DFT results

PBE predicts that the Co_{Cu} defect in Cu₂LaSi₂ in I4/mmm (1 in 10) has a substitution energy E_sub of -0.10 eV.
r2SCAN+SOC predicts that Pt₂Th in Fd3̄m has a density of electronic states g(E) within roughly 0.4 eV on either side of the Fermi level of 0.661 states/eV per atom.
LDA predicts that a (100)-oriented Ge₃Si₂C surface in Imm2 (5.5 Å film) has a calculated energy band gap of 0.00 eV.
PBE predicts that the Mn_{Cu} defect (site 2 of 2) in CdCu₂SiSe₄ in I4̄ (25% Mn) has a total magnetization of the cell of 4.088 μ_B and a maximum atom-resolved spin moment of 3.660 μ_B.